DFT results

| Crystal | Space group | Theory | Result |
|---|---|---|---|
| monoclinic BaTi2P4O14 | C2/c | r²SCAN+U | C11 195 GPa; C12 27.2 GPa; C13 46.9 GPa; C22 110 GPa; C23 9.2 GPa; C33 114 GPa |
| triclinic C16H14Cu2I2S2 | P-1 | r²SCAN+rVV10 | C45 0.2 GPa; C46 -0.9 GPa; C56 -2.2 GPa |